Crystal & System & Method & Remark & Lowest resonance frequency of phonon scattering from scattering phase shifts, sharp and broad resonances alike [THz] \\
\hline
c-Si & substitutional Rh atom, q = +1 & PBEsol (partly with r2SCAN force constants) + T-matrix & not checked against measurements; from a small supercell, whose images affect the defect strongly & 2.4 \\